First-principles data

Q: What does transition-state theory on rev-vdW-DF2//r2SCAN+rVV10 give for the reaction C6H9* + H2 → hexyne + H* at a full inhibitor layer of 3-hexyne (bound by hexyne → C6H9* + ½ H2; 3.2 per nm²) on clean Ru(0001) (10 Pa gas pressure, 1.57 nm² cell) (remark: r2SCAN+rVV10 missed its lab check on layers' densities and losses; a barrierless path may exist; a higher saddle may lie on the way; the loss may only thin the layer)?
A: The log10 of the net turnover frequency in s⁻¹ at 150 °C, neglecting competing reactions is -10.3, the log10 of the net turnover frequency in s⁻¹ at 250 °C, neglecting competing reactions is -6.5, the log10 of the net turnover frequency in s⁻¹ at 350 °C, neglecting competing reactions is -4.0 and the log10 of the net turnover frequency in s⁻¹ at 450 °C, neglecting competing reactions is -2.3.

Task: estimate the rev-vdW-DF2 result for the reaction ScCp3(g) + 3/2 [Al(N(CH3)2)3]2(g) → Al3Sc(s) + 9 CH3NCH2(g) + 15/2 C2H2(g) + 9/2 H2(g) (remark: this method missed its lab check, putting depositions too far uphill).
Answer: electronic energy of reaction 33.06 eV, ΔG<sub>rxn</sub> (200 °C, each gas at 1 bar) 16.40 eV, ΔG<sub>rxn</sub> (300 °C, each gas at 1 bar) 13.42 eV and ΔG<sub>rxn</sub> (400 °C, each gas at 1 bar) 10.43 eV

Task: estimate the r²SCAN result for Cl replacing Mo at the (114)[1-10] STGB in C11b MoSi<sub>2</sub> (one solute per 0.81 nm² of boundary area) (remark: not checked against measurements; the solute relaxes over 1 Å off that site).
Answer: energy change on moving the solute from a substitutional site in bulk MoSi<sub>2</sub> to the most stable segregation site -2.34 eV

Task: estimate the scalar-relativistic MP2 result for an isolated Na⁰–K⁰ atom pair (lowest state found, impact parameter b = 0, vs. E<sub>cm</sub>) (remark: not checked against measurements).
Answer: minimum internuclear distance at a collision energy of 1 eV 2.187 angstrom, minimum internuclear distance at a collision energy of 3 eV 1.847 angstrom, minimum internuclear distance at a collision energy of 10 eV 1.502 angstrom, minimum internuclear distance at a collision energy of 30 eV 1.206 angstrom, minimum internuclear distance at a collision energy of 100 eV 0.856 angstrom and minimum internuclear distance at a collision energy of 300 eV 0.609 angstrom

Task: estimate the optB88-vdW//rev-vdW-DF2 result for MoF<sub>6</sub> on Mo(110) with 5.3 preadsorbed H atoms per nm² (periodic surface cell of 1.12 square nanometres) (remark: the same calculation in rev-vdW-DF2 missed its lab check on clean surfaces).
Answer: adsorbate binding energy (negative = attractive) -2.79 eV and weakening of adsorption relative to the clean surface (positive if weaker) 0.01 eV

Q: What does r²SCAN give for Ni replacing N (NiN) in NNb<sub>2</sub> (P-31m) (energetically preferred site among the inequivalent ones) (remark: not checked against measurements)?
A: The defect formation energy of dissolved Ni, chemical potentials set by bulk Ni and N<sub>2</sub> is 5.35 eV.

Task: estimate the B2GP-PLYP-D3(BJ)//ωB97X-D3(BJ) result for the gas-phase dissociative ionization e⁻ + WO2(OMe) → WO(OMe)⁺ + O + 2 e⁻ (remark: not checked against measurements; a ground state's spin is unsure).
Answer: thermochemical threshold at 0 K 14.98 eV

Task: estimate the one-shot HSE06 on r2SCAN+rVV10 orbitals and geometries result for a free-standing (001) film of 6 cation layers cut from polar orthorhombic (Pca21) Hf0.5Zr0.5O2 (polar axis c, Hf and Zr in alternate planes, 1×2 cell, with 3 × (OH⁻ added on the positive face and H⁺ added on the negative face) per 53 Å² cell) (remark: not checked against measurements; sensitive to the arrangement of H; the k-mesh can miss a band edge).
Answer: IP of the P+ surface 7.89 eV, IP (P⁻ surface) 7.24 eV, P+ surface electron affinity 2.34 eV, electron affinity E<sub>vac</sub> − E<sub>C</sub> on the side with negative bound polarization charge 1.68 eV and theoretical bandgap (counting any surface states) 5.55 eV

Q: What does HSE06 (partly with r2SCAN force constants) + T-matrix and Boltzmann transport give for La replacing Si (LaSi) in β-N<sub>4</sub>Si<sub>3</sub> (charge state -1, off-site La (interstitial–vacancy-like), free-carrier scattering neglected, directionally averaged) (remark: the same calculation in r2SCAN missed its lab check on dopants that give free carriers; the defect's scattering is probably a little low; rough, as it's largely extrapolated to long waves; this method makes the pure crystal's conductivity far too high)?
A: The 300 K lattice thermal conductivity at a defect density of 1E21 cm-3 is 16.6 W m⁻¹ K⁻¹.

Task: estimate the r²SCAN result for antipolar orthorhombic Pbca Hf<sub>0.5</sub>Zr<sub>0.5</sub>O<sub>2</sub> with cation fractions of 12.5% gadolinium and 12.5% niobium (stress-free, Hf<sub>12</sub>Zr<sub>12</sub>Gd<sub>4</sub>Nb<sub>4</sub>O<sub>64</sub> SQS supercell, one configuration) (remark: not checked against measurements).
Answer: energy relative to the polar o-phase (Pca2_1) -6.3 meV per formula unit

Task: estimate the RPBE//rev-vdW-DF2 result for the loss of one F atom from adsorbed IrF<sub>6</sub> to the Ir(111) surface, leaving IrF<sub>5</sub>* and F*, at a silicon precoverage of 7.8 atoms per nm² (periodic surface cell of 1.03 square nanometres) (remark: the surface itself rearranges; an adsorbed state may be short-lived; it may split as it lands; further bonds break past the saddle).
Answer: intrinsic activation energy of the surface step, from the adsorbed reactant 0.00 eV

Q: What does RPBE + transition-state theory with r2SCAN vibrations give for the Al vacancy on Al-terminated Cmmm Al2Ti(001) (most stable ideal termination, axes chosen so that a < b) (remark: the same calculation in r2SCAN missed its lab check on pure metals' adatoms; this ideal face wouldn't be stable in equilibrium)?
A: The lg D<sub>defect</sub> (D in cm²/s, 300 °C, ⊥ [100]) is -6.9, the lg(δD) for surface mass transport, δD in cm³/s, T = 100 °C, across [100], stoichiometric crystal is -25.3, the lg(δD) for surface mass transport, δD in cm³/s, T = 300 °C, across [100], stoichiometric crystal is -19.6 and the lg(δD) for surface mass transport, δD in cm³/s, T = 400 °C, across [100], stoichiometric crystal is -18.0.